Relaxed structures from a DFT study of an O vacancy near the interface of orthorhombic Hf0.5Zr0.5O2(100) on amorphous SiO2

They can include metastable forms and reference structures, such as a clean host or a free molecule. Learned potentials proposed many of the starting structures, and made any amorphous part.

A reaction's end (FHHf25O173Si37Zr25), relaxed in r2SCAN:
262
Lattice="11.3069 0 0 0.0483 11.343 0 0 0 25.8547" pbc="T T T"
O 11.18 10.26 0.051
O 6.701 1.073 0.216
O 2.874 5.983 0.174
O 4.957 7.625 0.206
O 7.272 8.831 0.213
O 9.291 1.9 0.317
O 0.348 6.773 0.297
O 4.851 4.1 0.417
O 2.45 10.892 0.371
Hf 1.088 4.966 0.94
Zr 2.417 1.846 0.953
Zr 9.105 4.133 0.966
Hf 3.559 9.25 0.991
Zr 11.29 8.591 1.192
Zr 4.647 5.828 1.306
Zr 6.825 10.667 1.276
Hf 10.462 0.617 1.449
Hf 5.9 2.786 1.397
Hf 8.228 7.403 1.38
O 8.794 10.754 1.739
O 4.237 1.607 1.786
O 10.912 3.699 1.841
O 6.604 6.196 1.846
O 1.868 8.451 1.855
O 2.028 3.432 2.434
O 5.291 10.106 2.386
O 0.937 1.108 2.472
O 7.691 3.334 2.456
O 8.902 5.627 2.581
O 4.167 7.93 2.635
O 9.892 7.944 2.55
O 3.208 5.608 2.679
O 11.039 10.246 2.695
O 6.476 1.034 2.768
O 0.7 6.163 2.925
O 7.466 8.721 2.924
O 5.288 4.06 3.012
O 9.793 1.627 3.124
O 3 10.758 3.072
Zr 4.583 0.531 3.628
Zr 0.267 2.875 3.626
Zr 2.429 7.362 3.613
Zr 7.069 5.144 3.661
Zr 9.268 9.725 3.72
Hf 7.95 1.836 4.031
Hf 3.429 4.112 4.036
Hf 10.314 6.331 4.015
Hf 5.644 8.626 3.952
Hf 1.251 10.914 4
O 3.501 2.025 4.472
O 10.339 4.271 4.513
O 5.826 6.569 4.453
O 1.241 8.82 4.493
O 8.096 11.125 4.524
O 5.073 10.372 5.037
O 0.515 1.322 5.065
O 7.302 3.591 5.073
O 2.756 5.858 5.133
O 9.58 8.127 5.051
O 1.682 3.597 5.234
O 8.477 5.866 5.215
O 6.195 1.329 5.348
O 3.948 8.126 5.254
O 10.721 10.419 5.29
O 4.692 4.295 5.719
O 0.183 6.556 5.721
O 6.973 8.845 5.655
O 2.47 11.122 5.744
O 9.178 2.049 5.769
Zr 2.32 1.848 6.304
Zr 9.127 4.121 6.302
Zr 4.59 6.391 6.283
Zr 0.085 8.673 6.282
Zr 6.872 10.926 6.295
Hf 10.388 0.678 6.635
Hf 8.138 7.473 6.587
Hf 3.662 9.727 6.619
Hf 5.88 2.919 6.667
Hf 1.381 5.185 6.664
O 6.45 6.273 7.096
O 1.946 8.589 7.117
O 4.148 1.784 7.196
O 10.97 4.013 7.168
O 8.704 10.879 7.159
O 9.906 8.01 7.643
O 0.851 1.189 7.666
O 7.653 3.476 7.724
O 3.169 5.71 7.702
O 5.414 10.29 7.669
O 8.802 5.743 7.838
O 2.016 3.449 7.933
O 4.303 8.034 7.864
O 11.058 10.281 7.865
O 6.537 1.221 7.977
O 0.777 6.329 8.345
O 7.532 8.62 8.313
O 9.791 1.789 8.442
O 5.269 4.008 8.416
O 3.066 10.855 8.401
Zr 6.978 5.269 8.909
Zr 2.523 7.518 8.881
Zr 9.22 9.816 8.91
Zr 4.765 0.69 8.976
Zr 0.201 2.955 8.973
Hf 10.229 6.501 9.176
Hf 1.223 10.927 9.194
Hf 3.452 4.116 9.333
Hf 5.731 8.772 9.292
Hf 7.957 1.967 9.351
O 5.743 6.673 9.673
O 1.229 8.87 9.651
O 10.319 4.427 9.793
O 8.178 11.299 9.887
O 3.531 2.025 9.989
O 0.603 1.309 10.244
O 2.787 5.911 10.247
O 9.638 8.238 10.243
O 5.171 10.519 10.276
O 7.342 3.756 10.405
O 8.448 6.049 10.409
O 10.705 10.494 10.43
O 3.928 8.273 10.539
O 6.193 1.522 10.633
O 1.638 3.649 10.591
O 7.051 8.995 10.948
O 4.697 4.352 11.042
O 0.048 6.653 10.989
O 9.206 2.251 11.162
O 2.268 10.929 11.168
Zr 4.535 6.476 11.437
Zr 2.235 1.665 11.545
Zr 9.079 4.345 11.491
Zr 0.173 8.76 11.462
Zr 6.808 11.022 11.67
Hf 10.154 0.543 11.804
Hf 1.323 5.408 11.799
Hf 8.297 7.634 11.854
Hf 5.953 3.096 12.095
O 6.457 6.447 12.162
O 1.882 8.286 12.267
Hf 3.41 9.577 12.298
O 10.958 4.12 12.415
O 8.555 11.173 12.545
O 3.109 5.884 12.821
O 3.565 1.089 12.944
O 0.312 1.655 12.875
O 9.949 8.276 12.904
O 8.843 5.873 13.016
O 11.066 10.411 13.043
O 5.219 10.448 13.083
O 6.173 1.32 13.152
O 2.049 3.406 13.168
O 7.507 3.871 13.192
O 4.687 7.832 13.167
Si 0.424 3.153 13.429
O 7.353 8.367 13.546
O 4.653 3.498 13.603
Si 6.168 7.318 13.576
O 0.893 5.95 13.729
Si 4.866 0.563 13.776
Si 7.848 5.199 14.136
Si 10.426 9.32 14.083
O 2.753 9.923 14.166
Si 2.371 6.183 14.3
Si 3.261 3.579 14.366
O 6.544 6.093 14.619
O 0.398 8.697 14.834
H 10.239 1.762 14.902
F 0.167 3.591 14.895
O 2.958 4.942 15.164
O 2.67 7.489 15.166
Si 1.969 8.951 15.176
O 9.302 9.6 15.218
O 4.773 0.692 15.4
O 2.868 2.39 15.403
O 8.691 4.897 15.477
O 0.238 0.042 16.055
Si 10.687 1.391 16.239
Si 4.067 1.838 16.337
O 9.496 7.265 16.388
O 5.024 3.156 16.517
Si 9.39 5.692 16.72
Si 9.272 8.85 16.676
O 1.905 9.484 16.723
O 9.289 1.102 17.005
O 0.242 2.445 17.148
O 10.771 4.938 17.085
Si 0.61 10.308 17.229
O 7.446 2.981 17.366
O 7.849 9.074 17.481
O 10.562 9.421 17.499
Si 5.989 3.552 17.749
O 3.602 1.39 17.829
Si 8.544 2.05 18.077
Si 10.995 3.663 18.073
O 6.061 5.129 18.135
O 8.592 5.522 18.095
O 0.958 11.161 18.564
O 9.649 3.032 18.756
Si 7.082 8.834 18.924
O 5.458 2.739 19.035
Si 7.308 5.745 19.007
O 7.794 1.043 19.078
O 5.456 8.967 19.159
Si 4.178 1.8 19.312
O 0.658 4.153 19.264
O 7.312 7.306 19.351
O 1.147 6.787 19.64
O 10.024 11.194 19.893
O 7.756 9.865 19.968
Si 0.271 10.85 19.994
O 4.649 0.471 20.08
Si 8.451 11.308 20.114
O 0.476 9.275 20.188
Si 1.107 5.299 20.3
O 3.038 8.568 20.301
O 3.22 2.582 20.379
O 7.438 4.946 20.397
Si 1.501 8.1 20.538
Si 4.638 8.684 20.559
O 2.606 5.036 20.827
O 0.85 0.38 21.183
O 5.04 4.269 21.201
O 5.165 7.356 21.334
Si 3.516 3.844 21.393
O 8.138 0.585 21.558
O 0.181 5.365 21.643
O 4.943 9.85 21.649
Si 4.623 0.088 21.66
Si 6.554 4.493 21.668
O 1.132 7.765 22.081
O 7.2 3.105 22.172
O 3.203 0.396 22.311
O 5.728 0.931 22.488
Si 7.231 1.524 22.474
Si 1.634 0.611 22.561
O 6.486 5.658 22.804
Si 0.469 6.47 22.81
Si 5.462 6.923 22.871
O 3.299 3.639 22.992
O 1.338 2.088 23.157
O 4.091 6.585 23.647
O 10.417 6.695 23.656
O 6.175 8.13 23.719
O 1.222 10.879 23.693
O 8.023 1.385 23.873
O 1.615 6.078 23.872
Si 2.46 2.82 24.117
Si 2.822 6.868 24.644
O 3.278 1.712 24.947
O 2.668 8.412 25.111
Si 5.893 8.642 25.212
Si 10.195 6.429 25.256
Si 1.134 11.084 25.276
Si 7.895 1.914 25.352
O 1.849 3.567 25.479
O 10.679 4.783 25.532
O 5.214 10.07 25.585
O 7.409 3.42 25.688
O 0.586 1.211 25.796
O 8.639 5.898 25.806
O 9.694 7.978 25.835

A reaction's end (FHHf25O173Si37Zr25), relaxed in HSE06:
262
Lattice="11.3069 0 0 0.0483 11.343 0 0 0 25.8547" pbc="T T T"
O 9.694 7.954 0.004
O 11.214 10.235 0.047
O 6.756 1.045 0.145
O 2.883 5.993 0.12
O 9.318 1.857 0.264
O 0.364 6.768 0.295
O 4.954 7.649 0.252
O 7.271 8.841 0.283
O 4.911 4.132 0.403
O 2.457 10.921 0.384
Zr 2.408 1.817 0.967
Zr 9.118 4.1 0.951
Hf 1.105 4.969 0.972
Hf 3.556 9.292 1.085
Zr 11.29 8.569 1.199
Hf 5.914 2.766 1.349
Zr 4.634 5.833 1.295
Zr 6.83 10.692 1.291
Hf 10.457 0.581 1.44
Hf 8.225 7.371 1.403
O 4.239 1.605 1.793
O 8.786 10.73 1.754
O 10.909 3.699 1.852
O 6.579 6.188 1.873
O 1.852 8.443 1.893
O 7.675 3.311 2.424
O 5.317 10.073 2.419
O 0.916 1.071 2.47
O 2.004 3.379 2.461
O 3.165 5.562 2.63
O 8.875 5.591 2.596
O 9.898 7.911 2.558
O 6.469 1.013 2.736
O 4.142 7.896 2.676
O 11.018 10.209 2.695
O 0.685 6.141 2.936
O 5.276 4.034 3
O 7.484 8.658 2.977
O 3.005 10.729 3.037
O 9.779 1.618 3.102
Zr 4.586 0.497 3.625
Zr 0.24 2.828 3.627
Zr 2.406 7.309 3.627
Zr 7.04 5.099 3.655
Zr 9.252 9.672 3.73
Hf 7.938 1.795 4.024
Hf 3.414 4.06 4.017
Hf 10.288 6.281 4.028
Hf 5.643 8.572 3.974
Hf 1.242 10.86 3.993
O 3.491 1.974 4.472
O 10.338 4.226 4.54
O 5.822 6.514 4.485
O 1.251 8.778 4.517
O 8.086 11.086 4.521
O 0.494 1.264 5.046
O 5.049 10.325 5.029
O 7.287 3.541 5.061
O 2.743 5.795 5.114
O 9.562 8.072 5.059
O 8.464 5.801 5.237
O 6.176 1.276 5.332
O 1.668 3.532 5.251
O 3.942 8.057 5.279
O 10.711 10.356 5.284
O 4.671 4.247 5.716
O 0.177 6.516 5.724
O 6.958 8.805 5.674
O 2.458 11.078 5.726
O 9.161 2.008 5.76
Zr 2.283 1.781 6.296
Zr 9.089 4.061 6.312
Zr 4.556 6.318 6.293
Zr 0.055 8.611 6.288
Zr 6.832 10.869 6.289
Hf 10.348 0.611 6.625
Hf 8.105 7.406 6.604
Hf 3.618 9.655 6.62
Hf 5.835 2.858 6.67
Hf 1.337 5.117 6.673
O 6.407 6.224 7.13
O 1.894 8.541 7.149
O 8.667 10.813 7.15
O 4.1 1.743 7.19
O 10.912 3.978 7.207
O 0.805 1.128 7.637
O 5.372 10.219 7.64
O 7.603 3.419 7.734
O 3.115 5.648 7.696
O 9.875 7.94 7.651
O 8.755 5.671 7.871
O 4.233 7.959 7.88
O 11.018 10.216 7.858
O 6.469 1.163 7.967
O 1.944 3.393 7.97
O 7.498 8.55 8.319
O 9.744 1.742 8.43
O 5.224 3.952 8.431
O 0.73 6.267 8.361
O 3.028 10.81 8.383
Zr 6.923 5.197 8.934
Zr 2.466 7.419 8.905
Zr 9.186 9.737 8.892
Zr 4.7 0.625 8.964
Zr 0.151 2.86 8.983
Hf 10.188 6.402 9.213
Hf 1.19 10.844 9.192
Hf 5.677 8.671 9.269
Hf 7.896 1.892 9.35
Hf 3.399 4.032 9.357
O 5.671 6.576 9.694
O 1.202 8.795 9.687
O 8.111 11.22 9.823
O 10.331 4.335 9.906
O 3.482 1.962 9.959
O 0.595 1.223 10.193
O 9.59 8.15 10.241
O 5.141 10.432 10.215
O 2.705 5.811 10.271
O 8.411 5.941 10.435
O 10.662 10.415 10.404
O 7.289 3.686 10.457
O 3.863 8.178 10.561
O 6.128 1.441 10.654
O 1.599 3.532 10.694
O 6.965 8.892 10.924
O 9.143 2.156 11.115
O 4.63 4.283 11.066
O 11.304 6.54 11.055
O 2.303 10.896 11.184
Zr 9.043 4.234 11.547
Zr 4.426 6.391 11.458
Zr 0.099 8.668 11.46
Zr 2.198 1.601 11.568
Zr 6.734 10.902 11.594
Hf 10.071 0.451 11.785
Hf 8.222 7.554 11.845
Hf 1.179 5.226 11.935
Hf 5.885 3.05 12.12
O 6.355 6.378 12.168
O 1.784 8.271 12.32
Hf 3.34 9.489 12.335
O 8.494 10.879 12.388
O 0.364 1.475 12.745
O 10.824 3.905 12.711
O 3.691 1.222 12.901
O 2.953 5.857 12.853
O 9.882 8.19 12.9
O 8.77 5.816 13.002
O 11.007 10.325 12.98
O 5.154 10.458 13.055
O 6.304 1.27 13.219
O 4.599 7.765 13.191
O 7.439 3.838 13.251
O 1.911 3.327 13.37
O 7.27 8.299 13.523
O 4.615 3.558 13.635
Si 6.088 7.252 13.572
Si 0.305 2.82 13.664
Si 4.913 0.576 13.773
H 8.103 1.377 13.764
F 9.035 1.56 13.783
O 0.776 5.872 13.845
Si 10.316 9.29 14.028
Si 7.801 5.188 14.164
O 2.673 9.923 14.178
Si 3.228 3.606 14.418
Si 2.255 6.192 14.363
O 6.477 6.055 14.631
O 0.264 8.751 14.872
O 9.159 9.672 15.089
O 2.927 4.98 15.211
O 2.497 7.526 15.222
Si 1.832 9.016 15.206
O 4.836 0.71 15.4
O 2.982 2.427 15.499
O 8.688 5.059 15.511
O 0.346 0.447 15.921
Si 11.201 2.005 15.89
O 9.635 1.989 16.334
Si 4.207 1.872 16.379
O 9.454 7.463 16.464
O 5.208 3.148 16.576
Si 9.165 9.056 16.601
Si 9.409 5.876 16.73
O 1.722 9.706 16.693
O 0.694 2.906 16.983
O 10.859 5.213 17
Si 0.48 10.669 17.112
O 10.39 9.838 17.339
O 7.736 9.256 17.384
O 7.61 3.096 17.463
Si 8.937 2.271 17.767
Si 6.136 3.584 17.828
O 3.738 1.441 17.876
Si 11.259 3.963 17.964
O 8.685 5.618 18.137
O 6.157 5.166 18.205
O 0.657 0.174 18.484
O 8.55 0.914 18.54
O 9.987 3.173 18.608
Si 7.084 8.997 18.872
Si 7.388 5.876 19.031
O 5.625 2.734 19.101
O 0.87 4.419 19.189
O 5.48 9.095 19.207
O 7.365 7.462 19.252
Si 4.289 1.865 19.36
O 1.414 6.943 19.664
O 7.796 10.082 19.834
Si 8.582 0.114 19.944
O 0.742 9.436 19.894
Si 0.368 10.986 19.979
O 4.679 0.52 20.135
Si 1.271 5.473 20.321
O 10.131 11.117 20.35
O 3.351 2.689 20.409
O 7.511 5.173 20.472
O 3.155 8.744 20.539
Si 1.608 8.279 20.552
Si 4.76 8.824 20.656
O 2.704 5.119 20.943
O 1.118 0.43 21.124
O 8.007 1.055 21.107
O 5.142 4.368 21.264
O 5.291 7.474 21.376
Si 3.624 3.922 21.461
O 0.241 5.554 21.579
Si 4.739 0.188 21.722
Si 6.642 4.67 21.734
O 5.168 9.974 21.725
O 0.959 8.013 22.02
O 7.317 3.323 22.284
O 3.336 0.417 22.436
Si 7.306 1.722 22.372
O 5.812 1.125 22.478
Si 1.757 0.641 22.58
Si 0.448 6.653 22.77
O 6.543 5.798 22.891
Si 5.512 7.047 22.924
O 3.389 3.675 23.051
O 1.434 2.115 23.166
O 8.116 1.394 23.745
O 4.123 6.713 23.656
O 10.411 6.718 23.664
O 1.262 10.913 23.681
O 1.644 6.298 23.779
O 6.203 8.244 23.785
Si 2.528 2.847 24.155
Si 2.843 6.965 24.651
O 3.327 1.742 24.999
O 2.686 8.482 25.178
Si 7.944 1.882 25.259
Si 10.208 6.417 25.265
Si 5.89 8.68 25.287
Si 1.152 11.08 25.27
O 1.872 3.569 25.509
O 10.697 4.781 25.545
O 7.457 3.38 25.635
O 5.219 10.102 25.669
O 0.594 1.198 25.794
O 8.657 5.871 25.83

A reaction's end (FHHf25O173Si37Zr25), relaxed in HSE06:
262
Lattice="11.3069 0 0 0.0483 11.343 0 0 0 25.8547" pbc="T T T"
O 9.705 7.965 0.002
O 11.203 10.235 0.078
O 6.724 1.066 0.238
O 2.89 5.971 0.174
O 4.974 7.62 0.221
O 7.284 8.836 0.223
O 9.306 1.902 0.319
O 0.36 6.772 0.306
O 4.889 4.123 0.424
O 2.464 10.89 0.38
Zr 2.411 1.83 0.965
Zr 9.114 4.133 0.98
Hf 1.099 4.964 0.956
Hf 3.569 9.239 0.992
Zr 11.294 8.571 1.217
Zr 4.655 5.827 1.318
Zr 6.829 10.66 1.293
Hf 5.909 2.789 1.405
Hf 8.229 7.399 1.39
Hf 10.461 0.604 1.457
O 4.23 1.634 1.801
O 8.789 10.762 1.757
O 10.91 3.728 1.868
O 6.601 6.208 1.872
O 1.871 8.467 1.869
O 2.017 3.422 2.444
O 5.29 10.113 2.393
O 0.927 1.11 2.476
O 7.69 3.343 2.464
O 8.893 5.628 2.593
O 4.162 7.931 2.644
O 9.884 7.948 2.561
O 3.199 5.608 2.671
O 11.029 10.24 2.708
O 6.468 1.037 2.776
O 0.703 6.199 2.93
O 7.468 8.744 2.92
O 5.292 4.084 3.01
O 9.799 1.641 3.122
O 3.003 10.792 3.082
Zr 4.579 0.534 3.627
Zr 0.259 2.87 3.63
Zr 2.427 7.36 3.613
Zr 7.066 5.146 3.667
Zr 9.263 9.723 3.726
Hf 7.952 1.837 4.036
Hf 3.429 4.112 4.035
Hf 10.311 6.331 4.023
Hf 5.644 8.629 3.957
Hf 1.25 10.912 4.006
O 3.526 2.034 4.49
O 10.359 4.28 4.528
O 5.844 6.578 4.467
O 1.262 8.825 4.505
O 8.115 11.132 4.534
O 5.078 10.381 5.033
O 0.522 1.323 5.062
O 7.309 3.596 5.07
O 2.763 5.861 5.125
O 9.584 8.13 5.052
O 1.69 3.592 5.234
O 8.485 5.862 5.22
O 3.961 8.124 5.261
O 10.729 10.413 5.294
O 6.218 1.328 5.359
O 6.986 8.865 5.646
O 4.702 4.314 5.711
O 0.193 6.575 5.717
O 2.478 11.139 5.743
O 9.192 2.067 5.763
Zr 2.322 1.848 6.3
Zr 9.128 4.121 6.3
Zr 4.591 6.39 6.28
Zr 0.087 8.673 6.279
Zr 6.875 10.925 6.291
Hf 10.387 0.68 6.633
Hf 8.136 7.478 6.586
Hf 3.661 9.731 6.616
Hf 5.879 2.923 6.665
Hf 1.38 5.188 6.658
O 6.442 6.297 7.103
O 1.938 8.611 7.124
O 4.141 1.809 7.203
O 10.964 4.036 7.174
O 8.698 10.899 7.168
O 9.907 8.018 7.637
O 0.85 1.199 7.654
O 7.651 3.487 7.714
O 3.165 5.723 7.689
O 5.413 10.3 7.654
O 8.79 5.752 7.832
O 2.007 3.459 7.927
O 4.289 8.044 7.867
O 11.05 10.288 7.863
O 6.525 1.231 7.979
O 0.783 6.347 8.333
O 7.539 8.643 8.302
O 9.799 1.81 8.43
O 5.275 4.031 8.405
O 3.073 10.876 8.391
Zr 6.974 5.274 8.898
Zr 2.517 7.521 8.872
Zr 9.224 9.819 8.901
Zr 4.76 0.694 8.963
Zr 0.2 2.958 8.959
Hf 10.229 6.499 9.166
Hf 1.227 10.927 9.188
Hf 7.958 1.97 9.342
Hf 3.453 4.115 9.324
Hf 5.733 8.777 9.281
O 5.755 6.683 9.67
O 1.241 8.877 9.653
O 10.33 4.433 9.789
O 8.212 11.311 9.893
O 3.545 2.03 9.995
O 0.614 1.315 10.223
O 2.794 5.917 10.23
O 9.636 8.242 10.229
O 5.195 10.532 10.246
O 7.348 3.765 10.388
O 8.454 6.047 10.397
O 10.714 10.491 10.42
O 3.933 8.275 10.536
O 6.208 1.526 10.622
O 1.647 3.648 10.579
O 7.057 9.013 10.936
O 4.705 4.37 11.024
O 0.055 6.665 10.968
O 9.206 2.267 11.145
O 2.281 10.945 11.155
Zr 4.536 6.482 11.419
Zr 0.158 8.758 11.447
Zr 2.229 1.665 11.531
Zr 9.079 4.348 11.472
Zr 6.799 11.032 11.653
Hf 10.129 0.542 11.784
Hf 1.322 5.409 11.778
Hf 8.287 7.636 11.838
Hf 5.951 3.102 12.076
O 6.45 6.455 12.146
O 1.858 8.303 12.257
Hf 3.392 9.57 12.297
O 10.956 4.127 12.391
O 8.531 11.199 12.538
O 0.296 1.662 12.843
O 3.104 5.894 12.795
O 3.541 1.099 12.941
O 9.943 8.274 12.887
O 8.835 5.871 12.993
O 11.037 10.41 13.025
O 6.153 1.326 13.128
O 4.684 7.829 13.149
O 5.202 10.465 13.051
O 2.038 3.401 13.159
O 7.504 3.877 13.171
Si 0.413 3.155 13.404
O 7.346 8.366 13.529
O 4.641 3.496 13.576
Si 6.163 7.32 13.558
O 0.897 5.937 13.707
Si 4.848 0.573 13.756
Si 7.842 5.205 14.115
Si 10.414 9.317 14.069
O 2.75 9.913 14.168
Si 3.258 3.576 14.348
Si 2.37 6.18 14.276
O 6.538 6.095 14.595
O 0.389 8.705 14.819
H 10.253 1.743 14.9
F 0.13 3.578 14.866
O 2.963 4.943 15.137
O 2.652 7.481 15.152
Si 1.957 8.945 15.17
O 9.295 9.586 15.21
O 4.768 0.696 15.38
O 2.876 2.4 15.399
O 8.677 4.914 15.462
O 0.24 0.044 16.073
Si 10.691 1.392 16.244
Si 4.072 1.838 16.326
O 9.488 7.263 16.397
O 5.034 3.146 16.511
Si 9.375 5.691 16.715
Si 9.265 8.847 16.672
O 1.888 9.469 16.719
O 9.288 1.111 17.002
O 0.237 2.454 17.148
O 10.752 4.935 17.081
Si 0.601 10.298 17.234
O 7.442 2.97 17.381
O 7.843 9.072 17.477
O 10.55 9.42 17.494
Si 5.986 3.543 17.749
O 3.608 1.387 17.818
Si 8.548 2.046 18.083
Si 10.986 3.667 18.072
O 6.052 5.119 18.132
O 8.574 5.514 18.085
O 0.95 11.142 18.573
O 9.648 3.031 18.757
Si 7.081 8.831 18.92
O 5.447 2.737 19.033
Si 7.296 5.741 19.001
O 7.816 1.035 19.09
O 5.458 8.968 19.168
Si 4.17 1.798 19.305
O 0.642 4.162 19.265
O 7.303 7.301 19.336
O 1.157 6.777 19.649
O 10.031 11.177 19.928
O 7.764 9.858 19.962
Si 0.275 10.831 20.007
O 4.633 0.473 20.081
Si 8.459 11.297 20.128
O 0.484 9.257 20.185
Si 1.104 5.293 20.308
O 3.044 8.552 20.312
O 3.214 2.578 20.372
O 7.416 4.95 20.394
Si 1.507 8.088 20.545
Si 4.641 8.685 20.567
O 2.599 5.016 20.831
O 0.861 0.347 21.2
O 5.031 4.248 21.232
O 5.175 7.368 21.349
Si 3.505 3.826 21.4
O 8.131 0.572 21.569
O 4.935 9.857 21.648
Si 4.618 0.094 21.659
Si 6.549 4.488 21.671
O 0.184 5.366 21.654
O 1.125 7.763 22.084
O 7.208 3.102 22.163
O 3.205 0.4 22.326
O 5.727 0.935 22.479
Si 7.23 1.524 22.476
Si 1.635 0.589 22.58
O 6.489 5.656 22.802
Si 0.473 6.47 22.82
Si 5.473 6.924 22.881
O 3.267 3.615 22.994
O 1.323 2.059 23.182
O 4.105 6.585 23.657
O 10.426 6.685 23.673
O 6.186 8.125 23.734
O 1.234 10.855 23.712
O 8.013 1.392 23.879
O 1.627 6.09 23.874
Si 2.443 2.802 24.131
Si 2.837 6.862 24.652
O 3.269 1.709 24.968
O 2.692 8.402 25.126
Si 5.906 8.636 25.226
Si 10.207 6.423 25.275
Si 1.144 11.065 25.293
Si 7.907 1.911 25.363
O 1.84 3.549 25.498
O 10.684 4.783 25.557
O 5.229 10.061 25.604
O 7.426 3.413 25.707
O 0.59 1.187 25.809
O 8.651 5.89 25.829
